DFT results

Task: estimate the r2SCAN ΔSCF result for a Ga atom (with a share of the trapped electrons; neighbours O at 1.77, 1.83 and 1.84 Å; nearest metal Zn at 2.75 Å; 1.71 Å from the defect) at an O vacancy (charge 0; the missing O was bonded to 1 In, 1 Ga and 1 Zn; nearest metals In at 1.6 Å, Ga at 1.7 Å, Zn at 1.8 Å, In at 3.7 Å and Zn at 4.0 Å) in amorphous InGaZnO4 of low density (4.75 g/cm³) (remark: not checked against measurements; a learned potential made the glass).
Answer: Ga 2p chemical shift in binding energy, referenced to the average of all Ga sites in the defect-free film -0.34 eV